DFT results

At the LDA level, a sheet of Zr4S5Se3 shows an ionization potential of 6.1 eV.
According to RPBE, a sheet of NbReS4 has an ionization potential of 5.6 eV.
At the GGA-PBEsol level, a 2D slab of arsenic (As) shows an ionization potential of 4.1 eV.
At the HSE06 level, a 2D slab of CaH2O2 shows an ionization potential of 6.0 eV.
According to PBE+SOC, a 2D slab of WSSe (remark: doubtful) has an ionization potential of 4.8 eV.
According to optB88-vdW, a 2D slab of zirconium disulfide (ZrS2) has an ionization potential of 6.8 eV.
At the HSE06@PBE level, a 2D slab of gallium(II) sulfide (GaS) shows an ionization potential of 6.8 eV.
According to GGA-PBEsol, a 2D slab of ZrSSe (remark: doubtful) has an ionization potential of 5.7 eV.
At the RPBE level, a 2D slab of Sn3SSe5 (remark: doubtful) shows an ionization potential of 6.0 eV.
According to LDA, a sheet of Ga4Te2SeS has an ionization potential of 5.6 eV.
According to r²SCAN, a 2D slab of SnPbCl4 (+4% uniaxial strain along the shortest lattice vector) has an ionization potential of 7.0 eV.
According to GGA-PBEsol, a 2D slab of Mo3S4Te2 (+0.8% uniaxial strain along the shortest lattice vector) (remark: doubtful) has an ionization potential of 4.9 eV.